Simulation summary

Re_Ti in a-Ti₃₅Al₁₅N₅₀, avg. over sites
functional: PBEsol on r²SCAN geometries
remark: not checked against measurements; a learned potential made the glass; some hops don't start from their lowest state; sites were chosen for an easy hop of the host's atom
migration barrier into a neighboring Ti vacancy: 0.75 eV

Be_Ti in a-Ti₃₈B₂₅N₃₇, avg. over sites
functional: RPBE on r²SCAN geometries
remark: not checked against measurements; a learned potential made the glass; some hops don't start from their lowest state; sites were chosen for an easy hop of the host's atom
migration barrier into a neighboring Ti vacancy: 0.22 eV